{"compound": "2H-tungsten diselenide", "method": "r²SCAN", "1D RMS atomic displacement (Se, 0 K) [pm]": 3.6, "1D RMS atomic displacement (Se, 300 K) [pm]": 7.3, "1D RMS atomic displacement (W, 0 K) [pm]": 2.7, "1D RMS atomic displacement (W, 300 K) [pm]": 6.5}
{"compound": "rhombohedral Ba7Nb4O21Ti2", "space_group": "R-3m", "system": "evaluated at temperature T = 600 K", "method": "r²SCAN", "a-axis lattice thermal conductivity [W m⁻¹ K⁻¹]": 2.1, "lattice thermal conductivity along the b axis [W m⁻¹ K⁻¹]": 2.1, "κL along c [W m⁻¹ K⁻¹]": 1.7}
{"compound": "Ni2ZrSnO6", "space_group": "R3", "method": "r2SCAN+U", "cv at 298 K [J g⁻¹ K⁻¹]": 0.455}
{"compound": "cubic AgCo5S8", "space_group": "F-43m", "method": "r²SCAN", "maximum phonon wavenumber [1/cm]": 432, "mean vibrational frequency [1/cm]": 257, "equivalent Debye temperature for the first phonon frequency moment [K]": 493, "widest gap in the phonon density of states [1/cm]": 28, "zero-point vibrational energy (ZPVE) [meV atom⁻¹]": 47.8, "cv at 298 K [J g⁻¹ K⁻¹]": 0.461}
{"compound": "TiO", "space_group": "P-62m", "method": "r²SCAN", "electron–phonon coupling constant λ": 0.10, "share of the total EPC constant due to the three lowest-frequency phonon branches [%]": 36, "SC transition temperature (Tc) [K]": 0.00, "anisotropic Tc [K]": 0.00, "Sommerfeld constant γ including the electron-phonon factor (1 + λ) [mJ/(K² mol of formula units)]": 0.45, "spin-summed density of states at the Fermi energy [per eV per atom]": 0.09, "measured": "TiO (NaCl type, Fm-3m): superconducting temperature = 0.58 K"}
{"compound": "SnSb2Te4", "space_group": "R-3m", "method": "r2SCAN+rVV10", "Sn c-axis RMS displacement at 298 K [angstrom]": 0.145, "rms vibrational amplitude of tin in a direction perpendicular to c at 298 K [angstrom]": 0.125, "Sb c-axis RMS displacement at 298 K [angstrom]": 0.140, "rms vibrational amplitude of antimony in a direction perpendicular to c at 298 K [angstrom]": 0.124, "Te c-axis RMS displacement at 298 K [angstrom]": 0.113, "rms vibrational amplitude of tellurium in a direction perpendicular to c at 298 K [angstrom]": 0.110}
{"compound": "tetragonal AgAu2Mg", "space_group": "I4/mmm", "method": "PBEsol+SOC", "room-temperature resistivity [uOhm cm]": 4.6}
{"compound": "tetragonal Au3In4La", "space_group": "P4/mmm", "method": "r²SCAN", "electron–phonon coupling constant λ": 0.57, "share of the total EPC constant due to the three lowest-frequency phonon branches [%]": 32, "SC transition temperature (Tc) [K]": 0.88, "anisotropic Tc [K]": 0.91, "Tc (McMillan) [K]": 1.0, "Allen–Dynes Tc [K]": 1.0}
{"compound": "tetragonal Bi2Ca4O", "space_group": "I4/mmm", "method": "r2SCAN+rVV10", "cv at 298 K [J g⁻¹ K⁻¹]": 0.276}
{"compound": "orthorhombic CrO5TiY", "space_group": "Pbam", "method": "r2SCAN+U", "rms atomic displacement of yttrium per Cartesian direction at 298 K [angstrom]": 0.066, "rms atomic displacement of chromium per Cartesian direction at 298 K [angstrom]": 0.057, "rms atomic displacement of titanium per Cartesian direction at 298 K [angstrom]": 0.058, "rms atomic displacement of oxygen per Cartesian direction at 298 K [angstrom]": 0.077}
{"compound": "NiO2", "space_group": "R-3m", "method": "r2SCAN+U and r2SCAN+U+rVV10", "static k value": 12.3}
{"compound": "monoclinic zinc iodate", "space_group": "P21", "system": "evaluated at temperature T = 300 K", "method": "r²SCAN", "50% quantile of the κL-weighted phonon frequency distribution [1/cm]": 39, "90% quantile of the κL-weighted phonon frequency distribution [1/cm]": 112}
{"compound": "orthorhombic tungsten trioxide", "space_group": "Pbcm", "system": "O 1s, reference: IrO2, in space group 136", "method": "r²SCAN", "binding energy relative to the valence band maximum [eV]": 528.38, "XPS chemical shift [eV]": -1.62, "core-level binding energy shift due to initial-state effects [eV]": -2.79, "screening correction to the initial-state core-level shift [eV]": 1.17}
{"compound": "geikielite (MgTiO3)", "space_group": "R-3", "system": "at 600 K", "method": "r²SCAN", "cubic anharmonic force as a percentage of the harmonic force at classical thermal displacements": 19, "percentage contribution of four-phonon processes to the scattering of heat-carrying phonons": 9, "tunnelling contribution as a percentage of thermal conductivity": 16}
{"compound": "LaInPO", "space_group": "R-3m", "method": "r²SCAN", "La c-axis RMS displacement at 298 K [angstrom]": 0.075, "rms vibrational amplitude of lanthanum in a direction perpendicular to c at 298 K [angstrom]": 0.071, "In c-axis RMS displacement at 298 K [angstrom]": 0.086, "rms vibrational amplitude of indium in a direction perpendicular to c at 298 K [angstrom]": 0.094, "P c-axis RMS displacement at 298 K [angstrom]": 0.087, "rms vibrational amplitude of phosphorus in a direction perpendicular to c at 298 K [angstrom]": 0.081}
{"compound": "monoclinic Mo3O12Rb2Th", "space_group": "C2/c", "method": "r²SCAN", "wavenumber of the most intense infrared band [1/cm]": 787, "integrated IR intensity (strongest peak) [km/mol]": 2228, "total IR intensity [km/mol]": 12223, "maximum polar-mode LO frequency ωLO [1/cm]": 975}